Relaxed structures from a DFT study of the aqueous equilibrium [MoO2(C2H3O2)(C2H4O2)(OH)(H2O)] ⇌ [MoO3(C2H3O2)(C2H4O2)]⁻ + H2O + H⁺; ligand, in any protonation state: acetate

They can include metastable forms and fragments. Learned potentials proposed many of the starting structures.

A dissolved species (4 C, 10 H, 1 Mo and 8 O atoms, singlet), relaxed in B3LYP-D4 in a continuum of water:
23
pbc="F F F"
Mo -1.893 0.687 0.732
O 0.267 0.406 1.599
C 1.071 -0.539 1.659
C 2.428 -0.391 2.263
O 0.79 -1.72 1.175
H 2.649 -1.251 2.912
H 2.502 0.55 2.82
H 3.168 -0.393 1.446
O -0.496 0.849 -1.138
C -0.241 0.111 -2.104
C 0.576 0.574 -3.265
O -0.651 -1.13 -2.16
H 0.148 0.198 -4.205
H 1.587 0.145 -3.163
H 0.647 1.668 -3.275
O -1.254 2.475 0.939
O -3.231 0.999 -0.266
O -2.558 0.33 2.256
O -1.55 -1.256 0.232
H -0.467 2.594 1.497
H -0.146 -1.688 0.775
H -2.236 -1.864 0.554
H -1.109 -1.353 -1.281

A dissolved species (4 C, 10 H, 1 Mo and 8 O atoms, singlet), relaxed in B3LYP-D4 in a continuum of water:
23
pbc="F F F"
Mo -1.016 1.752 -0.349
O -1.489 -0.188 -0.647
C -1.048 -1.28 -1.214
C -1.75 -2.535 -0.781
O -0.124 -1.282 -2.038
H -1.4 -3.397 -1.362
H -1.549 -2.698 0.289
H -2.837 -2.41 -0.897
O 0.942 0.654 0.403
C 1.169 0.115 1.495
C 2.392 -0.7 1.751
O 0.333 0.199 2.506
H 2.101 -1.764 1.729
H 2.795 -0.484 2.751
H 3.143 -0.515 0.975
O 0.159 1.286 -2.229
O 0.176 3.23 -0.356
O -1.519 1.718 1.297
O -2.301 2.449 -1.204
H 0.98 3.157 0.185
H 0.235 0.291 -2.321
H 1.061 1.647 -2.225
H -0.454 0.753 2.242

A dissolved species (4 C, 8 H, 1 Mo and 7 O atoms, singlet), relaxed in B3LYP-D4 in a continuum of water:
20
pbc="F F F"
Mo -1.709 1.132 0.074
O 0.114 0.282 -1.117
C 0.343 -0.789 -1.701
C 1.692 -1.133 -2.236
O -0.582 -1.701 -1.868
H 1.601 -1.601 -3.227
H 2.328 -0.242 -2.277
H 2.147 -1.875 -1.557
O -0.576 -0.27 1.561
C 0.199 0.688 1.806
C 1.348 0.619 2.747
O -0.041 1.783 1.154
H 1.293 -0.289 3.36
H 2.275 0.604 2.15
H 1.371 1.519 3.377
O -2.537 -0.409 -0.723
O -2.88 1.55 1.218
O -1.733 2.372 -1.081
H -3.212 -0.872 -0.196
H -1.441 -1.369 -1.464

A dissolved species (4 C, 8 H, 1 Mo and 7 O atoms, singlet), relaxed in B3LYP-D4 in a continuum of water:
20
pbc="F F F"
Mo -1.031 -0.048 0.826
O 0.579 -1.101 1.05
C 1.452 -1.294 2.051
C 2.717 -1.961 1.596
O 1.21 -0.964 3.198
H 3.202 -1.329 0.834
H 2.47 -2.921 1.117
H 3.395 -2.122 2.442
O -2.036 1.187 -0.526
C -1.001 1.698 -1.121
C -1.183 2.687 -2.214
O 0.113 1.278 -0.717
H -1.645 2.172 -3.072
H -0.219 3.116 -2.513
H -1.878 3.475 -1.887
O -0.82 1.075 2.069
O -0.986 -1.378 -1.092
O -2.361 -0.975 1.304
H -0.214 -1.275 -1.673
H -1.763 -1.319 -1.672

A dissolved species with 12 outer waters (4 C, 32 H, 1 Mo and 19 O atoms, singlet), relaxed in B3LYP-D4 in a continuum of water:
56
pbc="F F F"
Mo -1.526 0.477 -0.411
O 0.112 0.048 -2.09
C 0.239 -0.891 -2.898
C 1.448 -1.039 -3.757
O -0.665 -1.824 -3.016
H 1.202 -1.541 -4.702
H 1.915 -0.063 -3.933
H 2.163 -1.674 -3.205
O 0.135 -0.856 0.542
C 0.816 0.195 0.756
C 2.147 0.185 1.411
O 0.282 1.283 0.337
H 2.296 -0.75 1.963
H 2.909 0.262 0.617
H 2.252 1.059 2.066
O -2.283 -1.085 -1.13
O -2.383 0.653 1.038
O -2.009 1.766 -1.404
H -2.503 -1.858 -0.481
H -1.402 -1.654 -2.343
O -0.962 4.665 0.374
H -0.641 4.585 -0.551
H -0.19 4.408 0.922
O -1.053 -4.747 -0.791
H -0.896 -5.592 -0.345
H -0.201 -4.247 -0.712
O -5.424 -3.699 0.712
H -4.46 -3.51 0.64
H -5.472 -4.62 1.008
O -0.038 4.428 -2.268
H 0.607 3.682 -2.297
H 0.475 5.21 -2.52
O 1.288 3.888 1.903
H 1.956 3.622 1.22
H 1.694 4.618 2.393
O -1.08 -2.274 2.565
H -0.617 -3.067 2.876
H -0.506 -1.899 1.863
O -0.656 2.497 3.416
H -0.423 1.563 3.608
H 0.076 2.854 2.874
O 3.089 3.218 -0.035
H 2.625 2.834 -0.817
H 3.682 2.516 0.272
O 1.212 -3.234 -0.494
H 1.656 -3.02 -1.328
H 0.889 -2.375 -0.151
O 1.734 2.298 -2.249
H 2.254 2.198 -3.06
H 1.205 1.472 -2.173
O -2.738 -3.046 0.448
H -2.273 -2.815 1.286
H -2.166 -3.744 0.027
O -0.117 -0.15 4.188
H -0.511 -0.891 3.676
H 0.837 -0.318 4.16

A dissolved species with 12 outer waters (4 C, 34 H, 1 Mo and 20 O atoms, singlet), relaxed in B3LYP-D4 in a continuum of water:
59
pbc="F F F"
Mo -0.161 1.363 -0.125
O -1.197 -0.33 -0.649
C -1.023 -1.491 -1.192
C -2.269 -2.297 -1.44
O 0.094 -1.924 -1.536
H -2.506 -2.224 -2.514
H -2.081 -3.355 -1.212
H -3.121 -1.919 -0.864
O 0.899 -0.284 1.064
C 1.971 -0.885 1.215
C 3.175 -0.683 0.354
O 2.097 -1.782 2.159
H 3.042 -1.292 -0.554
H 4.085 -1.011 0.87
H 3.247 0.365 0.047
O 1.097 0.491 -1.799
O 1.384 2.357 0.267
O -1.093 1.588 1.296
O -0.871 2.4 -1.269
H 1.942 2.22 1.102
H 1.07 -0.496 -1.77
H 2.022 0.806 -2.014
H 1.228 -1.89 2.688
O 3.45 1.475 -2.528
H 3.31 2.407 -2.224
H 4.191 1.144 -1.997
O 2.66 3.901 -1.574
H 3.304 4.468 -1.124
H 2.174 3.434 -0.851
O 1.465 1.904 4.648
H 0.625 1.423 4.419
H 1.907 1.346 5.306
O 2.891 2.2 2.381
H 2.385 2.056 3.226
H 3.531 1.474 2.338
O -3.736 -0.501 1.59
H -3.817 0.033 0.76
H -4.647 -0.721 1.834
O -0.066 -2.281 -4.341
H 0.802 -2.427 -4.747
H 0.091 -2.351 -3.376
O -0.69 0.45 -4.026
H -0.084 0.625 -3.277
H -0.497 -0.487 -4.256
O -4.035 1.127 -0.604
H -3.726 0.896 -1.515
H -4.964 1.378 -0.711
O -3.295 0.55 -3.189
H -2.34 0.511 -3.454
H -3.644 -0.329 -3.399
O -0.094 -2.023 3.517
H -0.053 -2.623 4.277
H -0.871 -2.322 2.959
O -2.195 -2.697 2.046
H -2.728 -1.903 1.783
H -1.987 -3.16 1.222
O -0.82 0.644 3.926
H -0.956 0.955 3.006
H -0.574 -0.304 3.832

A dissolved species with 12 outer waters (4 C, 34 H, 1 Mo and 20 O atoms, singlet), relaxed in B3LYP-D4 in a continuum of water:
59
pbc="F F F"
Mo -1.765 0.623 0.195
O -2.576 -1.239 0.419
C -2.656 -2.406 -0.143
C -3.425 -3.432 0.638
O -2.141 -2.665 -1.248
H -3.494 -4.376 0.085
H -2.92 -3.596 1.603
H -4.431 -3.043 0.858
O -0.073 -0.577 1.472
C 0.293 -0.354 2.636
C 1.498 -1.003 3.233
O -0.35 0.484 3.417
H 1.395 -2.095 3.146
H 1.632 -0.714 4.281
H 2.377 -0.706 2.642
O -0.699 -0.478 -1.317
O -0.367 1.808 -0.028
O -2.324 1.071 1.779
O -2.927 1.261 -0.876
H 0.571 1.791 0.421
H -1.052 -1.369 -1.548
H 0.164 -0.245 -1.797
H -1.155 0.836 2.931
O 4.759 1.432 -1.882
H 4.328 0.711 -1.372
H 5.652 1.506 -1.514
O -2.013 2.354 -3.502
H -2.346 1.994 -2.659
H -2.024 1.594 -4.105
O -3.745 -0.741 -2.952
H -3.565 -0.016 -2.328
H -3.202 -1.471 -2.607
O 1.971 1.881 0.913
H 1.988 2.218 1.843
H 2.395 2.556 0.321
O 1.469 0.212 -2.535
H 2.15 0.106 -1.829
H 1.289 1.18 -2.589
O 1.735 2.683 3.512
H 2.475 2.453 4.096
H 1.013 2.09 3.785
O 3.018 3.444 -1.053
H 2.264 3.385 -1.67
H 3.675 2.791 -1.395
O 0.533 2.837 -2.424
H -0.263 2.778 -2.997
H 0.177 2.574 -1.547
O 0.343 -3.917 -1.81
H -0.579 -3.625 -1.663
H 0.554 -3.614 -2.707
O 3.168 -0.266 -0.376
H 2.702 -1.121 -0.199
H 2.757 0.39 0.23
O 1.632 -2.461 0.186
H 1.209 -2.945 -0.559
H 0.928 -1.893 0.559
O -4.112 -0.599 3.258
H -4.392 -0.066 4.017
H -3.518 -0.01 2.754

A dissolved species (4 C, 7 H, 1 Mo and 7 O atoms, charge -1, singlet), relaxed in B3LYP-D4 in a continuum of water:
19
pbc="F F F"
Mo 0.769 -1.975 0.451
O 0.343 -0.518 2.058
C 1.113 0.392 1.596
C 1.236 1.717 2.27
O 1.728 0.115 0.522
H 0.416 2.357 1.903
H 2.191 2.196 2.016
H 1.125 1.611 3.357
O -0.888 -0.4 -0.398
C -1.112 -0.102 -1.579
C -2.155 0.893 -1.976
O -0.436 -0.63 -2.572
H -1.654 1.776 -2.405
H -2.799 0.466 -2.759
H -2.752 1.192 -1.107
O 2.072 -2.726 1.291
O -0.619 -2.951 0.777
O 1.166 -2.137 -1.26
H 0.253 -1.277 -2.185

A dissolved species (4 C, 7 H, 1 Mo and 7 O atoms, charge -1, singlet), relaxed in B3LYP-D4 in a continuum of water:
19
pbc="F F F"
Mo -0.63 -1.369 -1.359
O 0.606 -0.735 0.365
C 1.874 -0.618 0.522
C 2.338 -0.139 1.874
O 2.704 -0.872 -0.386
H 1.89 -0.764 2.662
H 3.432 -0.158 1.953
H 1.976 0.891 2.028
O -0.785 1.037 -1.306
C -1.681 0.896 -0.438
C -2.381 2.035 0.225
O -1.979 -0.316 -0.102
H -2.021 2.101 1.265
H -3.463 1.842 0.259
H -2.17 2.977 -0.295
O -1.668 -1.311 -2.716
O 1.015 -1.357 -2.25
O -0.867 -2.913 -0.673
H 1.811 -1.225 -1.628

A dissolved species (4 C, 9 H, 1 Mo and 8 O atoms, charge -1, singlet), relaxed in B3LYP-D4 in a continuum of water:
22
pbc="F F F"
Mo 0.066 -1.362 1.258
O -0.767 0.592 0.647
C -1.133 1.621 1.324
C -1.714 2.765 0.53
O -1.019 1.702 2.57
H -2.046 3.58 1.185
H -2.56 2.399 -0.074
H -0.951 3.139 -0.171
O 0.14 -1.447 -0.808
C 0.956 -1.212 -1.787
C 0.453 -1.639 -3.141
O 2.067 -0.672 -1.644
H 0.198 -2.709 -3.117
H 1.201 -1.446 -3.919
H -0.473 -1.087 -3.368
O 0.195 -0.551 2.952
O -1.479 -2.095 1.31
O 1.181 -2.642 1.473
O 1.988 -0.028 0.885
H -0.284 0.339 2.994
H 2.194 -0.163 -0.084
H 1.789 0.916 0.985

A dissolved species (4 C, 9 H, 1 Mo and 8 O atoms, charge -1, singlet), relaxed in B3LYP-D4 in a continuum of water:
22
pbc="F F F"
Mo -1.317 -1.783 0.355
O 1.889 -0.363 1.402
C 0.837 0.235 1.732
C 0.9 1.58 2.411
O -0.339 -0.229 1.51
H 0.208 1.608 3.264
H 1.921 1.813 2.739
H 0.567 2.346 1.691
O -0.109 -0.452 -1.253
C -0.482 0.606 -1.779
C 0.401 1.415 -2.673
O -1.679 1.102 -1.573
H 0.665 2.348 -2.149
H 1.314 0.859 -2.918
H -0.143 1.692 -3.589
O -1.433 -2.936 -0.933
O -1.785 -2.654 1.77
O -2.632 -0.645 0.046
O 0.825 -2.5 0.477
H -2.188 0.481 -0.942
H 1.408 -1.733 0.793
H 1.17 -2.789 -0.382

A dissolved species (4 C, 7 H, 1 Mo and 7 O atoms, charge -1, singlet), relaxed in B3LYP-D4 in a continuum of water:
19
pbc="F F F"
Mo -1.72 1.09 -0.02
O 1.398 2.2 -1.17
C 1.229 0.962 -1.301
C 2.316 0.1 -1.891
O 0.157 0.358 -0.938
H 3.125 0.709 -2.313
H 2.723 -0.543 -1.093
H 1.893 -0.561 -2.662
O -0.462 0.099 1.785
C -0.911 -1.009 1.404
C -0.549 -2.31 2.038
O -1.706 -0.995 0.385
H -1.437 -2.953 2.12
H -0.091 -2.15 3.021
H 0.173 -2.82 1.379
O -2.936 1.42 1.135
O -0.782 2.705 0.07
O -2.529 1.017 -1.52
H 0.107 2.683 -0.429

A dissolved species (4 C, 9 H, 1 Mo and 8 O atoms, charge -1, singlet), relaxed in B3LYP-D4 in a continuum of water:
22
pbc="F F F"
Mo -0.002 1.573 -1.153
O -0.475 0.655 0.775
C -1.51 0.694 1.537
C -1.458 -0.18 2.765
O -2.515 1.402 1.295
H -0.544 0.041 3.337
H -2.342 -0.035 3.398
H -1.399 -1.233 2.448
O 1.44 0.104 -0.985
C 1.547 -1.172 -0.781
C 2.947 -1.651 -0.5
O 0.583 -1.956 -0.809
H 3.296 -1.198 0.442
H 2.981 -2.744 -0.42
H 3.622 -1.307 -1.298
O -1.714 2.342 -0.986
O -1.317 -0.362 -1.651
O 0.184 1.734 -2.848
O 1.016 2.77 -0.476
H -0.733 -1.122 -1.37
H -2.167 2.109 -0.115
H -1.44 -0.464 -2.607

A dissolved species (4 C, 7 H, 1 Mo and 7 O atoms, charge -1, singlet), relaxed in B3LYP-D4 in a continuum of water:
19
pbc="F F F"
Mo -0.618 -1.438 -1.273
O 0.738 -0.624 0.277
C 1.996 -0.37 0.275
C 2.572 0.159 1.564
O 2.729 -0.54 -0.73
H 2.368 -0.557 2.375
H 3.652 0.33 1.481
H 2.064 1.101 1.825
O -1.083 0.921 -1.194
C -1.834 0.677 -0.218
C -2.589 1.725 0.53
O -1.922 -0.558 0.152
H -3.622 1.391 0.702
H -2.573 2.678 -0.011
H -2.113 1.853 1.516
O -1.82 -1.54 -2.485
O 0.883 -1.226 -2.369
O -0.56 -2.988 -0.562
H 1.732 -0.997 -1.854

A dissolved species with 12 outer waters (4 C, 31 H, 1 Mo and 19 O atoms, charge -1, singlet), relaxed in B3LYP-D4 in a continuum of water:
55
pbc="F F F"
Mo 0.885 -0.975 -0.534
O 1.452 -0.383 1.553
C 2.33 0.439 2
C 2.245 0.812 3.454
O 3.236 0.916 1.269
H 2.469 -0.079 4.062
H 2.956 1.609 3.7
H 1.218 1.125 3.697
O -0.14 1.154 -0.16
C -1.075 0.546 0.415
C -2.225 1.22 1.073
O -0.963 -0.744 0.455
H -1.92 1.452 2.108
H -3.099 0.559 1.107
H -2.457 2.162 0.56
O 0.212 -0.998 -2.096
O 2.528 -0.139 -0.951
O 1.164 -2.607 -0.148
H 2.977 0.292 -0.145
O -2.687 -5.274 4.249
H -3.165 -4.566 4.704
H -2.175 -4.814 3.536
O -3.144 -0.129 -1.984
H -2.718 0.704 -2.309
H -4.094 0.053 -2.002
O 2.29 2.148 -2.604
H 1.866 2.766 -1.961
H 2.408 1.325 -2.084
O 0.273 1.555 -4.313
H 0.372 2.129 -5.087
H 1.042 1.78 -3.723
O -2.834 -2.81 0.354
H -2.285 -1.998 0.358
H -3.69 -2.532 0.712
O -1.928 2.166 -2.823
H -1.142 1.962 -3.393
H -2.513 2.695 -3.385
O -1.231 -4.078 2.263
H -1.833 -3.689 1.589
H -0.759 -3.301 2.646
O 3.236 3.691 1.051
H 3.325 2.726 1.216
H 3.102 4.082 1.928
O 4.059 -1.009 -3.129
H 4.159 -0.218 -3.679
H 3.532 -0.705 -2.361
O 1.029 3.66 -0.644
H 1.765 3.719 0.008
H 0.508 2.879 -0.367
O 0.065 -1.912 3.395
H -0.585 -1.329 3.816
H 0.521 -1.341 2.734
O -2.49 -2.376 -3.451
H -3.334 -2.754 -3.737
H -2.74 -1.568 -2.942

A dissolved species with 12 outer waters (4 C, 31 H, 1 Mo and 19 O atoms, charge -1, singlet), relaxed in B3LYP-D4 in a continuum of water:
55
pbc="F F F"
Mo 0.723 -0.238 0.319
O 2.349 0.751 1.406
C 3.519 0.352 1.741
C 4.323 1.277 2.613
O 3.984 -0.762 1.38
H 3.813 1.37 3.585
H 5.341 0.901 2.766
H 4.349 2.278 2.159
O 1.61 1.306 -1.224
C 0.903 2.202 -0.682
C 0.847 3.606 -1.173
O 0.186 1.824 0.318
H 0.604 4.294 -0.353
H 0.043 3.661 -1.925
H 1.793 3.881 -1.656
O -0.426 -0.643 -0.899
O 2.014 -1.517 -0.027
O -0.047 -0.625 1.796
H 2.885 -1.387 0.5
O -0.64 0.35 -4.746
H -0.989 0.252 -5.644
H -0.545 -0.57 -4.381
O -0.283 -1.982 -3.423
H -0.207 -1.54 -2.554
H -1.118 -2.502 -3.346
O -3.814 -0.325 3.851
H -3.419 -0.866 3.118
H -3.988 0.544 3.459
O -1.822 -0.172 5.741
H -2.549 -0.226 5.07
H -1.854 -1.019 6.21
O 1.868 1.447 -4.066
H 1.002 1.091 -4.362
H 1.826 1.406 -3.091
O 0.637 0.216 4.467
H -0.226 0.062 4.915
H 0.479 -0.06 3.545
O -2.58 -1.887 2.01
H -1.684 -1.495 1.988
H -2.87 -1.863 1.069
O -4.38 0.378 -1.817
H -4.884 0.137 -2.608
H -3.536 0.772 -2.156
O -2.66 -3.356 -2.98
H -2.886 -2.832 -2.172
H -3.354 -3.138 -3.621
O -1.905 1.325 -2.477
H -1.561 1.067 -3.363
H -1.406 0.749 -1.869
O -3.011 -1.761 -0.748
H -3.595 -1.036 -1.081
H -2.109 -1.382 -0.816
O 6.509 -1.701 2.029
H 7.116 -1.283 1.401
H 5.625 -1.331 1.801

A dissolved species with 12 outer waters (4 C, 31 H, 1 Mo and 19 O atoms, charge -1, singlet), relaxed in B3LYP-D4 in a continuum of water:
55
pbc="F F F"
Mo -0.082 -1.017 -1.648
O 0.59 0.381 -0.023
C 0.976 1.278 -0.842
C 1.546 2.573 -0.385
O 0.806 0.999 -2.073
H 2.073 3.079 -1.203
H 2.213 2.409 0.471
H 0.708 3.205 -0.047
O -1.844 0.61 -1.347
C -2.718 0.947 -2.164
C -3.783 1.935 -1.814
O -2.771 0.448 -3.371
H -3.326 2.797 -1.309
H -4.343 2.254 -2.7
H -4.469 1.456 -1.097
O 1.435 -1.825 -1.695
O -1.085 -1.975 -0.582
O -0.733 -1.155 -3.261
H -2.023 -0.223 -3.486
O 0.134 1.205 2.575
H 0.429 0.856 1.703
H 0.664 2.002 2.722
O -1.503 -2.598 3.469
H -2.107 -3.135 4.002
H -2.073 -2.096 2.825
O 3.586 0.064 1.517
H 4.445 0.086 1.963
H 3.11 -0.711 1.919
O 0.467 -0.862 4.409
H 0.334 -0.082 3.823
H -0.274 -1.467 4.178
O -2.373 1.448 1.339
H -2.101 1.282 0.414
H -1.53 1.489 1.84
O 3.89 -0.471 -1.167
H 3.067 -0.942 -1.405
H 3.787 -0.267 -0.206
O 2.098 2.355 -4.107
H 1.884 3.298 -4.046
H 1.557 1.929 -3.405
O 4.51 1.751 -2.713
H 3.707 1.99 -3.221
H 4.243 0.974 -2.169
O 0.241 -3.447 1.418
H -0.179 -2.96 0.678
H -0.371 -3.296 2.171
O -2.837 -1.291 1.527
H -2.257 -1.539 0.776
H -2.755 -0.309 1.564
O 2.293 -2.028 2.66
H 1.648 -2.531 2.108
H 1.722 -1.623 3.356
O -3.637 -2.608 -1.653
H -4.243 -2.246 -0.989
H -2.748 -2.397 -1.3

A dissolved species with 12 outer waters (4 C, 31 H, 1 Mo and 19 O atoms, charge -1, singlet), relaxed in B3LYP-D4 in a continuum of water:
55
pbc="F F F"
Mo 0.918 0.072 0.733
O 0.231 1.421 2.31
C 1.085 2.338 2.053
C 1.169 3.569 2.887
O 1.854 2.116 1.069
H 0.161 3.977 3.048
H 1.823 4.316 2.422
H 1.575 3.287 3.873
O -0.571 1.655 -0.274
C -0.666 1.992 -1.46
C -1.733 2.909 -1.959
O 0.161 1.543 -2.378
H -1.303 3.651 -2.647
H -2.46 2.306 -2.529
H -2.241 3.398 -1.121
O 2.078 -0.709 1.745
O -0.496 -0.928 0.793
O 1.587 -0.041 -0.896
H 0.801 0.891 -1.946
O 0.959 -2.42 -2.334
H 0.048 -2.261 -2.667
H 1.147 -1.65 -1.76
O -2.609 -0.839 -1.044
H -2.242 -1.138 -1.907
H -1.844 -0.833 -0.43
O 3.714 0.427 -2.613
H 3.764 1.385 -2.746
H 3.028 0.307 -1.919
O -4.19 -1.79 2.772
H -4.284 -2.089 1.831
H -4.692 -2.434 3.293
O -1.464 -1.867 3.242
H -2.443 -1.846 3.116
H -1.101 -1.558 2.385
O -4.367 -2.524 0.136
H -4.038 -3.427 0.009
H -3.715 -1.943 -0.339
O -1.514 -1.709 -3.432
H -2.007 -2.333 -3.986
H -1.115 -1.043 -4.052
O 2.241 -1.112 -4.461
H 1.844 -1.693 -3.772
H 2.81 -0.505 -3.937
O -0.177 0.155 -4.906
H 0.722 -0.254 -4.827
H -0.177 0.839 -4.213
O -0.485 -0.238 5.19
H -0.634 -0.699 6.029
H -0.879 -0.832 4.498
O 2.237 -0.099 4.548
H 1.286 -0.14 4.8
H 2.235 -0.316 3.597
O 4.793 -0.318 1.036
H 5.31 -0.512 1.832
H 3.863 -0.457 1.31

A dissolved species with 12 outer waters (4 C, 33 H, 1 Mo and 20 O atoms, charge -1, singlet), relaxed in B3LYP-D4 in a continuum of water:
58
pbc="F F F"
Mo -0.182 -1.566 -0.129
O -1.233 0.443 -0.403
C -1.875 1.124 0.467
C -2.56 2.383 0.008
O -1.926 0.792 1.684
H -3.432 2.601 0.637
H -2.851 2.314 -1.047
H -1.843 3.214 0.115
O -0.265 -1.372 -2.201
C 0.498 -1.003 -3.189
C 0.03 -1.432 -4.551
O 1.516 -0.309 -3.037
H -0.292 -2.483 -4.533
H 0.817 -1.279 -5.299
H -0.848 -0.821 -4.82
O -0.028 -0.984 1.667
O -1.705 -2.335 -0.11
O 0.964 -2.826 -0.131
O 1.548 -0.105 -0.427
H -0.752 -0.321 1.888
H 1.675 0.02 -1.405
H 1.417 0.792 0.018
O -3.139 2.317 3.629
H -2.569 3.089 3.759
H -2.702 1.805 2.908
O 0.812 4.144 -0.977
H 0.426 3.451 -1.571
H 1.597 4.467 -1.445
O -0.273 2.094 -2.449
H -0.629 1.476 -1.769
H 0.477 1.611 -2.833
O 3.917 -3.904 1.073
H 3.942 -2.942 0.856
H 4.841 -4.147 1.237
O 3.812 -1.173 0.67
H 4.583 -0.639 0.425
H 3.046 -0.788 0.178
O 2.736 2.017 3.152
H 2.637 1.033 3.18
H 3.689 2.17 3.062
O 1.186 2.131 0.868
H 1.19 2.948 0.321
H 1.811 2.249 1.62
O 2.363 -0.72 3.007
H 1.482 -0.772 2.566
H 2.993 -0.865 2.266
O -3.036 -1.486 -2.853
H -2.085 -1.465 -2.616
H -3.085 -1.018 -3.7
O 2.501 -3.56 3.499
H 2.996 -3.767 2.676
H 2.409 -2.585 3.464
O -4.282 -0.959 1.737
H -4.439 -0.806 0.777
H -3.48 -0.436 1.916
O -4.709 -0.388 -0.96
H -5.595 -0.65 -1.248
H -4.097 -0.78 -1.63

A dissolved species with 12 outer waters (4 C, 33 H, 1 Mo and 20 O atoms, charge -1, singlet), relaxed in B3LYP-D4 in a continuum of water:
58
pbc="F F F"
Mo 0.182 -1.121 1.421
O -0.828 0.898 1.183
C -1.177 1.754 2.077
C -1.843 3.02 1.611
O -0.957 1.577 3.302
H -2.458 3.451 2.411
H -2.443 2.843 0.711
H -1.051 3.741 1.355
O -0.002 -0.931 -0.628
C 0.746 -0.686 -1.657
C 0.074 -0.89 -2.987
O 1.926 -0.299 -1.571
H -0.357 -1.901 -3.032
H 0.779 -0.737 -3.813
H -0.76 -0.175 -3.071
O 0.465 -0.545 3.175
O -1.368 -1.848 1.51
O 1.284 -2.437 1.346
O 1.941 0.251 1.013
H -0.077 0.279 3.417
H 2.142 0.214 0.044
H 1.9 1.206 1.298
O 1.951 -4.206 -0.758
H 1.674 -3.693 0.028
H 2.633 -3.629 -1.175
O 1.113 4.37 -0.177
H 0.619 3.647 -0.651
H 1.833 4.623 -0.774
O 4.127 -2.208 1.209
H 4.359 -1.311 1.495
H 3.157 -2.258 1.335
O 3.897 -2.361 -1.573
H 4.115 -2.272 -0.617
H 3.289 -1.613 -1.735
O -1.195 3.586 5.185
H -0.611 4.297 4.88
H -1.122 2.892 4.489
O -0.17 2.273 -1.26
H -1.057 2.429 -1.66
H -0.357 1.722 -0.472
O -3.38 -1.762 -2.001
H -2.743 -1.657 -2.724
H -3.014 -2.503 -1.449
O -2.35 -3.706 -0.408
H -1.945 -3.143 0.281
H -1.6 -4.056 -0.949
O -0.374 -4.7 -2.044
H 0.509 -4.491 -1.641
H -0.395 -4.206 -2.877
O -2.774 2.512 -2.189
H -2.901 2.178 -3.09
H -3.023 1.756 -1.594
O 1.935 2.776 1.878
H 1.691 3.407 1.152
H 2.838 3.018 2.131
O -3.228 0.484 -0.437
H -3.235 -0.348 -0.97
H -2.381 0.487 0.049
